crystal & space group & functional & remark & bulk modulus [GPa] \\
\hline
BaHCl₂ & #10 & PET-OMat-S (machine-learned potential) & - & 28 \\
SrAlSn & #187 & PET-OMat-S (machine-learned potential) & - & 42 \\
LaCoNiB₂ & #119 & SevenNet-0 (machine-learned potential) & - & 137 \\
CoAu₅ & #65 & DFT (PBEsol) & not the ground state & 172 \\
La₂NiGaC & #123 & DFT (PBEsol) & - & 89 \\
YCN2F & Cmcm & DFT (PBEsol) & - & 90 \\
LuAlSi₂O₇ & #5 & MACE-MPA-0 (machine-learned potential) & - & 162 \\
Rb₂Cu₂HfS₄ & #21 & PET-OMat-S (machine-learned potential) & - & 29 \\